Simulation summary

When Re4Al11 (P-1) is calculated with r²SCAN+rVV10, the highest plasma frequency of any direction is 1.93 eV and the difference between the highest and the lowest plasma frequency is 0.69 eV. When Nd3ZrSb5 (P63/mcm, no. 193) is calculated with r²SCAN+rVV10, the highest plasma frequency of any direction is 4.92 eV and the difference between the highest and the lowest plasma frequency is 2.88 eV. We ran r²SCAN+rVV10 on Y2Tl3O2 (I4/mmm) and found that its highest plasma frequency of any direction is 6.54 eV and its difference between the highest and the lowest plasma frequency is 5.85 eV. We ran r²SCAN+rVV10 on SrGa3 (I41/amd, no. 141) and found that its highest plasma frequency of any direction is 4.40 eV and its difference between the highest and the lowest plasma frequency is 3.05 eV. We ran r²SCAN+rVV10 on La6Ge3I5 (C2/m, no. 12) and found that its highest plasma frequency of any direction is 2.21 eV and its ratio of the middle to the lowest plasma frequency is 2.6. When PdTe (R-3m, no. 166) is calculated with r²SCAN+rVV10, the highest plasma frequency of any direction is 5.66 eV and the mean plasma frequency within the layers is 5.66 eV. When TiW2NiB3 (C2/m, no. 12) is calculated with r²SCAN+rVV10, the highest plasma frequency of any direction is 3.41 eV and the ratio of the highest to the lowest plasma frequency is 1.17. We ran r²SCAN+rVV10 on ThPdIn (P-62m, no. 189) and found that its highest plasma frequency of any direction is 3.54 eV and its difference between the highest and the lowest plasma frequency is 1.09 eV. We ran r²SCAN+rVV10 on Fe3Rh2Ga (P-3m1, no. 164) and found that its highest plasma frequency of any direction is 4.49 eV and its excess of the majority spin's squared plasma frequency over the minority's is 13.5 eV². We ran r²SCAN+rVV10 on Sr2Pd2In (C2/c, no. 15) and found that its highest plasma frequency of any direction is 3.16 eV and its difference between the highest and the lowest plasma frequency is 1.11 eV. When Na2LaPdBi4 (P4/nmm, no. 129) is calculated with r²SCAN+rVV10, the highest plasma frequency of any direction is 5.78 eV and the difference between the highest and the lowest plasma frequency is 4.17 eV. We ran r²SCAN+rVV10 on KAg5Se (Cmcm, no. 63) and found that its highest plasma frequency of any direction is 4.65 eV and its difference between the highest and the lowest plasma frequency is 3.76 eV.